| Formula | Symmetry | System | Theory | Result |
|---|---|---|---|---|
| FeMg3S8 | R-3 | biaxially strained by -3% in the (11-20) plane | PBEsol | strain energy per atom 16.83 meV/atom; mean in-plane normal stress in the tension-positive convention -5.433 GPa |
| Zn5Se3Te2 | Imm2 | +1% uniaxial strain along [001] | PBEsol | average electron effective mass 0.08 m_0 |
| cubic rubidium lead iodide | Pm-3m | in the unit cell of CsPbI3 | r2SCAN | hole effective mass (harmonic mean over directions) 0.155 m_0 |
| Mg3Cd3SeTe5 | P3m1 | - | GLLB-SC | theoretical VBM–CBM gap 1.51 eV |
| HfPtS2Se2 | P2/m | - | HSEsol | theoretical smallest valence-to-conduction band gap at the same k-point 1.398 eV |
| ordered Zr0.25Ti0.75O2 | Immm | biaxially strained by -1% in the (001) plane | rigid-ion Morse (force field) | volume per atom 10.9 A^3/atom |
| Al3B5C | Amm2 | biaxially strained by -1.5% in the (001) plane | PBE | mean density of states in a window of roughly ±0.2 eV centred on EF 0.168 states/eV per atom; strain energy per atom 5.607 meV/atom; mean in-plane normal stress in the tension-positive convention -6.420 GPa |
| LuNi2B2C (lutetium nickel borocarbide) | I4/mmm | +1% equibiaxial strain in (110), other strain components zero | r2SCAN | mean density of states in a window of roughly ±0.2 eV centred on EF 0.482 states/eV per atom; strain energy per atom 2.846 meV/atom; mean in-plane normal stress in the tension-positive convention 4.692 GPa |